DFT results

Within DD-RSH-CAM, Mg_Ga in β-Ga₂O₃ (4i site, CN = 6 (O), mean d = 2.00 Å) is found to have a nearest-neighbor Mg-O distance (charge state +1) of 1.96 angstrom, a distance of the Mg atom from the lattice site, charge +1 of 0.25 angstrom, a nearest-neighbor Mg-O distance (charge state 0) of 1.98 angstrom, a distance of the Mg atom from the lattice site, charge 0 of 0.12 angstrom, a nearest-neighbor Mg-O distance (charge state -1) of 2.00 angstrom and a distance of the Mg atom from the lattice site, charge -1 of 0.01 angstrom.
The v_O–v_Ga center in monoclinic InGaZnO₄ in P2/m (cation-ordered structure, O site coordinated by 2 Ga + 2 Zn, average distance 2.03 Å, total magnetic moment 1 μB for q = +2 and 2 μB for q = +1, metastable configuration for q = +1) was studied in r²SCAN (remark: one charge is never the lowest (negative U); a lower electronic state was found; one charge would lose its carrier to a band; from an extrapolated curve; such barriers missed their lab check, and real ones can be far lower), where its classical electron trapping barrier from configuration-coordinate potential energy curves, defect charge +2 before capture equals 0.34 eV, its Marcus barrier for electron capture in charge state +2 equals 0.36 eV and its hole capture barrier from Marcus theory (initial charge state +1) equals 0.24 eV.
The reaction CHO2* + H2O → HCOOH + OH* at a full inhibitor layer of HCOOH (bound by HCOOH + OH* → CHO2* + H2O; 4.1 per nm²) on a-SiO₂ (4.1 OH/nm²) (10 Pa gas pressure, 1.45 nm² cell) was studied in transition-state theory on ωB97M-V//r2SCAN+rVV10 (remark: r2SCAN+rVV10 missed its lab check on layers' densities and losses; one patch of a glass that a learned potential made; the loss may only thin the layer; the reference surface relaxed to a lower form; the slab has a lower form), where its log10 of the site-normalised net rate (s⁻¹) at 150 °C, parallel reactions not considered equals 1.0, its log10 of the site-normalised net rate (s⁻¹) at 250 °C, parallel reactions not considered equals 0.8, its log10 of the site-normalised net rate (s⁻¹) at 350 °C, parallel reactions not considered equals 0.7 and its log10 of the site-normalised net rate (s⁻¹) at 450 °C, parallel reactions not considered equals 0.6.
Within r2SCAN+rVV10, a slab model of the orthorhombic Pca21 HfO₂ (001) surface (free-standing, 6 cation layers) (polar axis c, 1×2 cell, with 2 × (OH⁻ added on the positive face and H⁺ added on the negative face), doped with 1 N for O and 1 F for O per 52 Å² cell, dopants in the middle layers) (remark: not checked against measurements) is found to have a solution energy (taking up HF and NH3 and giving off H2O) of 1.838 eV per N.
Within r²SCAN, F interstitial in a Pt(111)/monoclinic HfO₂(010)/Pt(111) stack (1.9 Å from the outermost atomic plane of the electrode at interface 1, 9.4×10¹³ cm⁻²) (remark: one site in one model; not checked against measurements) is found to have a ΔE_f at the gate-electrode Fermi level, F₂ molecules as reference of -3.42 eV.
cleavage of hydrogen from surface-bound CHCHCHC, with CCHCHC and H both staying adsorbed, on θ-CuAl₂(001) terminated by aluminum was studied in rev-vdW-DF2, where its C–H distance in the transition state, breaking bond equals 1.66 angstrom, its magnitude of the TS imaginary frequency with the slab atoms held fixed equals 1090 cm⁻¹, its q_Bader(ads) at the TS equals -3.65 e and its zero-point energy correction to the forward activation energy equals -0.20 eV.
orthorhombic HfCoAs in Pnma (r2SCAN-relaxed structure, b < a < c) was studied in HSE06 (remark: its Fermi surface is small, so slight doping could change this greatly), where its ⟨v_F⟩ equals 3.56 ×10⁵ m/s.
Ge-O bond cleavage in Ge(OH)₃-OH by HF in aqueous solution (3 extra explicit H2O, [etchant] = 1 M, associative pathway) was studied in PBE0-D3(BJ)/SMD//B3LYP-D4 (remark: this method missed its lab check), where its relative Gibbs energy of the post-reaction complex (25 °C, separated reactants as zero) equals 4.0 kJ mol⁻¹.
The close-packed B-type step (triangular microfacet) on the (111) surface of CoSi₂ (fluorite structure, unreconstructed, terrace ending in a whole Si-Co-Si layer, one layer high, from the vicinal (221) surface with terraces 10.8 Å wide, lowest-energy edge termination in PBEsol at midway chemical potentials, whose least coordinated atom is Co with 6 neighbours, stoichiometric, mean over the Co atoms with 7 neighbours within 2.76 Å) was studied in PBEsol, where its displacement Δz from the ideal bulk site along the outward normal of the vicinal surface equals 0.03 angstrom, its average bond length change relative to bulk equals -0.6 % and its centroid of the occupied d-projected DOS with respect to E_F equals -2.17 eV.
Within transition-state theory on r2SCAN+rVV10, the reaction [C5H7O2]* + Mo(NMe2)4 → NMe2* + [C5H7O2]Mo(NMe2)3 (Mo(NMe2)4 = tetrakis(dimethylamido)molybdenum) at a full inhibitor layer of acetylacetone (enol) (bound by Hacac + NH2* → C5H7O2* + NH3; 3.4 per nm²) on NH₂/NH-terminated amorphous Si₃N₄ (4.3 NH₂/nm², 4.3 NH/nm²) (10 Pa gas pressure, 1.16 nm² cell) (remark: not checked against measurements; from a constrained structure, not a true saddle; its edge-sharing tetrahedra may be unusually reactive; one patch of a glass that a learned potential made; the final products' energy is unknown; the slab has a lower form; with estimated vibrations) is found to have a log10 of the site-normalised net rate (s⁻¹) at 150 °C, parallel reactions not considered of -56.7, a log10 of the site-normalised net rate (s⁻¹) at 250 °C, parallel reactions not considered of -46.4 and a log10 of the site-normalised net rate (s⁻¹) at 350 °C, parallel reactions not considered of -39.4.
The etch step (*Ge)2(*GeCl)GeCl + Cl(g) → (*Ge)2GeCl2 + *GeCl• (Cl• breaking the Ge-Ge dimer bond) on Ge(100) 2×1 with both atoms of every dimer bearing one Cl (lateral cell area of 1.28 nm²) was studied in HSE06-D3(BJ)//r2SCAN+rVV10 with a ωB97M-V cluster correction (remark: not checked against measurements; without the halogen atom's spin-orbit coupling), where its reaction energy from the separated reactants to the product equals -1.71 eV.
the dissociation of an isolated RuF₂(CO) molecule into RuF(CO) and F⁻ upon capture of a free electron was studied in B2GP-PLYP-D3(BJ)//ωB97X-D3(BJ) (remark: not checked against measurements), where its thermochemical onset at 0 K equals 0.78 eV.
Within optB88-vdW//rev-vdW-DF2, cyclo[CH₂CH₂CH₂CH₂CH₂CH₂CH₂CH₂]_ads → cyclo[CH₂CH₂CH₂CH₂CH₂CH₂CH₂CH]_ads + H_ads at the iridium (111) surface (remark: not checked against measurements) is found to have a ΔE_r (each adsorbed species calculated separately) of 0.03 eV.
a short-circuited Mo(110)/HfO₂(001)/Mo(110) capacitor with a polar Pca2_1 film (6-cation-layer film, bcc-Mo strained to the film lattice, abrupt monodomain model, polarization referenced to the cubic fluorite phase) was studied in r2SCAN+rVV10 (remark: not checked against measurements), where its lower principal value of the electrode's lattice-mismatch strain when fitted to the film (positive if stretched) equals 0.3 % and its higher principal misfit strain in the electrode fitted to the film (+ tensile, − compressive) equals 2.1 %.
Within r2SCAN+rVV10//rev-vdW-DF2, Al(CH₃)₃(ads) + TiF₄(ads) → Al(CH₃)₃F(ads) + TiF₃(ads) on Al-terminated γ-TiAl(110) (remark: this method puts whole depositions too far uphill; the energy of spin polarization is rev-vdW-DF2's; the slab's lower magnetic state isn't used) is found to have a ΔE_r (each adsorbed species calculated separately) of 0.98 eV.
Within r2SCAN+rVV10, one Al atom on a free-standing pristine ZrS₂ monolayer with the octahedral 1T structure (at the transition state for crossing the sheet) (remark: the spin state depends on the k-mesh) is found to have a Hirshfeld magnetic moment of Al of 0.00 Bohr magnetons and a net spin moment of 1 Bohr magnetons.
the dissociation of adsorbed CH₃ into adsorbed CH₂ and H on Co(0001) was studied in rev-vdW-DF2 (remark: this method missed its lab check), where its E_a from the adsorbed reactant equals 0.65 eV.
substitutional Cl on the O site in the TiN(001)/m-ZrO₂(010)/TiN(001) metal–insulator–metal stack (distance to the outermost electrode plane 2.3 Å, interface 1, neighbours: 1 Ti, 2 Zr, sheet density 9.2×10¹³ cm⁻²) was studied in HSE06 (remark: one site in one model; includes another atom's leaving its site), where its defect-to-electrode electron transfer (Bader charge analysis) equals 0.43 and its Bader partial charge of Cl equals -0.73 e.
Within RPBE, hexagonal AlN in P6₃mc (wurtzite-type, sheared along [1̄21̄0] on (101̄1) with the remaining stresses relaxed to zero) is found to have a true shear stress τ at γ = 21% of 19.7 GPa, a true shear stress τ at γ = 24.5% of 20.9 GPa and a true shear stress τ at γ = 28% of 20.2 GPa.
Within TASK, C14 Laves phase Mg₂Cu₃Si (remark: not checked against measurements) is found to have a spin-summed Fermi surface area of 20.5 Å⁻², a ⟨v_F⟩ of 9.09 ×10⁵ m/s and an electronic density of states at the Fermi energy, N(E_F) of 0.201 states/(eV atom).
the gas-phase dissociative ionization e⁻ + GaH → Ga⁺ + H + 2 e⁻ was studied in r2SCAN-D4//ωB97X-D3(BJ) (remark: not checked against measurements), where its thermochemical onset at 0 K equals 8.90 eV.
Si-H bond cleavage in Si(GeH₃)₃-H (SiGe cluster model) by aqueous HF₂⁻ (3 extra explicit H2O, [etchant] = 1 M, associative pathway) was studied in PBE0-D3(BJ)/SMD//B3LYP-D4 (remark: this method missed its lab check), where its Gibbs free energy barrier at 25 °C (largest rise from the reactants or any preceding minimum) equals 93.7 kJ mol⁻¹ and its log10 of the per-bond transition state theory rate in s⁻¹ at 25 °C in 1 M etchant equals -3.6.
One NO molecule in amorphous Si₃₆N₂₂C₂₈H₅₄ (SiCN:H, [H] = 39 at.%) (most stable site in a single supercell, center 2.76 Å from the nearest unperturbed host atom, shortest guest–host distance d(N–H) = 2.49 Å, static) was studied in r2SCAN+rVV10 (remark: the glass is a bond-switching model; the search can miss sites where the gas takes an electron or reacts), where its total Bader charge of the molecule equals -0.10 e, its molecular spin population as a fraction of that of the isolated molecule equals 0.97, its molecular bond length equals 1.173 angstrom, its largest shift in position of a host atom equals 0.09 angstrom and its ΔE_strain of the amorphous host equals 0.01 eV.
An In atom (bonded to 6 O at 2.08 to 2.37 Å) in amorphous In-Ga-Zn oxide (In:Ga:Zn = 2:1:2) (defect-free, quenched sample 3) was studied in r2SCAN with semicore states (remark: such values missed their lab check, which had only other elements; a learned potential made the glass; the sign means little, as η is near 1), where its indium-115 quadrupolar coupling C_Q equals 306 MHz.
Within ωB97M-V/SMD//B3LYP-D4, the first intermediate in the aqueous cleavage of the Si-N bond of Si(NH2)3-NH2 (a cluster model of silicon nitride) by F⁻ (3 further explicit waters, etchant at 1 mol/L, associative path; at this point: adduct) is found to have a WBI of the Si–N bond to the leaving group of 0.59, a central Si atomic charge (IAO) of 1.75 e, an IAO-derived partial atomic charge on the N being displaced of -1.01 e and a Si-F WBO (newly formed bond) of 0.41.
Within r2SCAN+rVV10, a-TiO₂(101) (a = anatase), initially bare, with 1.7 O per nm² each replaced by 2 Cl (lateral cell area of 1.16 nm²) (remark: from a provisional projection) is found to have an average Cl–Ti ICOHP of added Cl bonded to 2 Ti of -2.79 eV and a mean ICOBI per Cl–Ti bond, added Cl with 2 Ti neighbors of 0.50.
A Ga atom (bonded to 4 O; 3.98 Å from the defect) at an O vacancy (charge 0; the missing O was bonded to 1 Ga and 3 Zn; nearest metals Zn at 1.5 Å, Zn at 1.6 Å, Zn at 1.9 Å, Ga at 2.6 Å and Zn at 3.1 Å) in In-Ga-Zn oxide (amorphous, 1:3:6 metal atomic ratio) was studied in HSE06 on r2SCAN geometries (remark: such values missed their lab check; a learned potential made the glass; includes a lasting rearrangement of the glass), where its C_Q (e²qQ/h) of ⁷¹Ga equals -18.4 MHz.
Within HSE06 ΔSCF on r2SCAN+rVV10 geometries, an Al atom (in CH3Al; bonded to C, and to 3 O of the surface) of the adsorbed product of the step O-H* + O-AlMe2* → (O)2AlMe* + CH4 (earlier: AlMe3 monomer binds at O-H and loses Me as CH4) on hydroxylated α-Al₂O₃(0001) surface with 15.3 bridging OH groups per nm² (coverage 0.73 × 10¹⁴ cm⁻²) (remark: its lab check passed, but had no case like this; the product may have lower forms) is found to have an Al 2p3/2 binding energy shift relative to the substrate peak of -0.09 eV.
O on N's site next to a vacancy of Ga in wurtzite GaN in P63mc (charge -2, atom: Ga with 1 O at 1.90 Å and 3 N at 1.92 to 1.95 Å, 1.9 Å from the defect) was studied in r²SCAN, where its ground-state q_Bader(Ga) equals 1.68 e and its shift in the QTAIM atomic charge of Ga from its value in the defect-free crystal equals 0.07 e.
the reaction IrF6* + Si* → IrF5* + SiF* on Si-terminated IrSi(011) (axes b < a < c) was studied in optB88-vdW//rev-vdW-DF2 (remark: this method puts whole depositions too far uphill), where its ΔE_r (each adsorbed species calculated separately) equals -2.41 eV.
Within CCSD(T)//ωB97X-D3(BJ), the gas-phase dissociative electron attachment e⁻ + SiCl2(NCMe) → SiCl(NCMe)⁻ + Cl (NCMe: acetonitrile) (remark: not checked against measurements) is found to have a thermochemical onset at 0 K of 2.55 eV.
Within r2SCAN molecular dynamics, the recoil ejection of Se from the surface of WSe₂ (monolayer) (kick 25° from the outward normal at a random open azimuth to the Se atom, which has 3 Se-W bonds to the surface and is outermost, 1.51 nm² cell at 0 K, one trajectory after a recoil of 6.472 eV) is found to have a potential energy gain after 244.56 fs of 5.58 eV.